DD-RSH-CAM gives Na3CH2Cl3 (space group Cmme) a calculated Eg^dir − Eg (DD-RSH-CAM) of 0.00 eV.

DD-RSH-CAM predicts that CaMg2Cl6 (space group R-3) has a calculated Eg^dir − Eg (DD-RSH-CAM) of 0.00 eV.

DD-RSH-CAM gives Na5C2H3Cl5 (space group P2/m) a calculated Eg^dir − Eg (DD-RSH-CAM) of 0.00 eV.

DD-RSH-CAM with spin-orbit coupling gives ZnS2 (space group Pa-3) a calculated Eg^dir − Eg (DD-RSH-CAM) of 0.37 eV.

DD-RSH-CAM with spin-orbit coupling gives KSnCl3 (space group Pnma) a calculated Eg^dir − Eg (DD-RSH-CAM) of 0.17 eV.

DD-RSH-CAM with spin-orbit coupling gives AgGaSnS4 (space group I-4) a calculated Eg^dir − Eg (DD-RSH-CAM) of 0.00 eV.

DD-RSH-CAM with spin-orbit coupling predicts that trirutile Al2TeO6 has a calculated Eg^dir − Eg (DD-RSH-CAM) of 0.00 eV.

DD-RSH-CAM with spin-orbit coupling predicts that CaPb(BO3)2 (space group R-3) has a calculated Eg^dir − Eg (DD-RSH-CAM) of 0.62 eV.